Simulation summary

Compound, Symmetry, System, Method, Remark, Result
tetragonal PbSnSeTe, "P4/nmm, no. 129", "+1.5% (001) biaxial strain, out-of-plane dimension fixed", rev-vdW-DF2, -, mean distance to the nearest neighbour 3.054 Å; shortest distance from Pb to its first shell of neighbours 3.128 Å; longest distance from Pb to its first shell of neighbours 3.198 Å
rhombohedral Rh₃Pt₂Co₂, "R3m, no. 160", -, r2SCAN meta-GGA, -, magnetic moment 0.78 μB/atom
CaCdGa3, I-4m2, -, r2SCAN meta-GGA, -, density of states within about 0.2 eV of the Fermi level 0.204 states/eV per atom; shear modulus (Hill average) 34.51 GPa; Young's modulus (Hill average) 86.54 GPa; elastic constant C11 97.12 GPa; elastic constant C12 38.51 GPa; elastic constant C13 30.82 GPa
orthorhombic ScCuBe₂Te₄, "Ama2, no. 40", -, r2SCAN meta-GGA, -, volume 26.6 Å³/atom
tetragonal NiYO₂, "P4/mmm, no. 123", lattice fixed to that of LaNiO₂, r2SCAN meta-GGA, doubtful, shear modulus (Hill average) 41.07 GPa; Young's modulus (Hill average) 108.3 GPa; elastic constant C11 246.3 GPa; elastic constant C12 115.5 GPa; elastic constant C13 7.51 GPa; elastic constant C33 184.7 GPa
tetragonal ZnHg₂SnTe₄, "P4̄m2, no. 115", -, GGA-PBEsol, without LO-TO splitting, highest zone-center phonon 170 cm-1
α-hafnium, -, -, r2SCAN meta-GGA, doubtful, mean Fermi velocity 4.286 10⁵ m/s
rhombohedral Ga₅NAs₃P, "R3m, no. 160", -, HSE06 hybrid DFT, -, density of states within about 0.2 eV of the Fermi level 0.029 states/eV per atom